Calculated properties

- sublimation Al2(NHtBu)2(NMe2)4(s) → Al2(NHtBu)2(NMe2)4(g), molecular crystal, space group P21/c, 2 formula units per primitive cell: r2SCAN-D4//rev-vdW-DF2 (remark: the same calculation in rev-vdW-DF2 missed its lab check on differences between like compounds) sublimation enthalpy at 298 K 117.5 kJ/mol
- solid Mg(tmeda)(hfac)2, molecular crystal, space group C2/c, 2 formula units per primitive cell: r2SCAN-D4//rev-vdW-DF2 (remark: the same calculation in rev-vdW-DF2 missed its lab check on differences between like compounds) sublimation enthalpy at 298 K 109.5 kJ/mol
- sublimation In2(C8H18As)2(Et)4(s) → In2(C8H18As)2(Et)4(g) (C8H18As has SMILES CC(C)(C)[As-]C(C)(C)C), molecular crystal, space group P2/c, 2 formula units per primitive cell: r2SCAN+rVV10//rev-vdW-DF2 (remark: the same calculation in rev-vdW-DF2 missed its lab check on differences between like compounds) sublimation enthalpy at 298 K 158.5 kJ/mol
- solid Os(C6H8)(C6H6) (C6H8 has SMILES C1=CCCC=C1), molecular crystal, space group P212121, 4 formula units per primitive cell, hypothetical packing copied from the Ru analogue: PBE0-D4//rev-vdW-DF2 (remark: the same calculation in rev-vdW-DF2 missed its lab check on differences between like compounds) sublimation enthalpy at 298 K 87.2 kJ/mol